With r2SCAN+D3(BJ), we obtain for a (11-20) slab of SrRhF6 [R-3m] (10.8 Å thick) a surface energy σ of 0.25 J/m².